{"compound": "RuO2", "space_group": "P42/mnm", "system": "cleavage on the (101) plane, rutile-type structure", "method": "r2SCAN meta-GGA", "remark": "this method missed its lab check; leaves out plastic flow and lattice trapping", "mode I critical stress intensity factor from the Griffith criterion, minimized over crack-front directions [MPa m^0.5]": 1.05, "Griffith fracture toughness K_Ic (max. over crack front orientations) [MPa m^0.5]": 1.06}
{"compound": "AlN", "space_group": "P63mc", "system": "cleavage on the (10-11) plane, wurtzite structure", "method": "r2SCAN meta-GGA", "remark": "this method missed its lab check; may depend on the slab's thickness; leaves out plastic flow and lattice trapping", "ideal brittle (Griffith) fracture toughness under mode I loading [MPa m^0.5]": 1.56}
{"compound": "Ti2AlC", "space_group": "P6_3/mmc", "system": "cleavage on the (0001) plane, Mn+1AXn-type layered structure", "method": "r2SCAN meta-GGA", "remark": "this method missed its lab check; r2SCAN probably overstates the clean faces' magnetism; leaves out plastic flow and lattice trapping", "ideal brittle (Griffith) fracture toughness under mode I loading [MPa m^0.5]": 1.06}